First-principles data

We ran DFT (r2SCAN) on an In atom (bonded to 4 O and 1 H; to 6 O without the defect; 1.93 Å from the defect) at interstitial H (charge -1; as H on metal; nearest metals In at 1.9 Å, In at 1.9 Å, Zn at 2.9 Å, Ga at 3.1 Å and Zn at 3.7 Å) in melt-quenched amorphous InGaZnO4 (quench rate 270 K/ps) (remark: not checked against measurements; a learned potential made the glass; usually not the lowest form at this charge; without the cell's charged background, about 0.2 eV higher per unit of positive charge; with the core hole its sign may differ) and found that its initial-state In 1s binding-energy shift (relative to its element's mean in the defect-free film) is 0.39 eV and its initial-state In 1s binding-energy shift (relative to the same atom without the defect) is 0.20 eV.